First-principles data

DFT-PBEsol run on MnCo2Ge (Fm-3m, cubic) finished: Debye temperature from elastic wave velocities = 502.9 K
optB88-vdW run on anti-NiAs-type NbN, under uniaxial strain of +1% in the [0001] direction finished: minimum optical phonon frequency ω_min at the Γ point (imaginary modes negative) = 170.7 1/cm